Calculated properties

tetragonal ordered Hf0.5Ti0.5Zn in P4/mmm, #123, Sc_Ti, 1 in 8 | PET-OMat-S (machine-learned potential) | substitution energy -0.2 eV
triclinic In6AsSb5 in P-1, #2, S_Sb (site 3 of 3), 1 in 10 | vdW-DF2 (remark: doubtful: it includes the strain energy of another functional's geometry) | substitution energy -1.3 eV
cubic AmO2 in Fm-3m, #225, N_O, 1 in 16 | MS-PBEl (remark: doubtful: it includes the strain energy of another functional's geometry) | substitution energy 3.9 eV
cinnabar-type HgSe in P3221, Si substituting for Se, 1 in 12 | HSE06+D3(BJ) (remark: doubtful: it includes the strain energy of another functional's geometry) | substitution energy 2.7 eV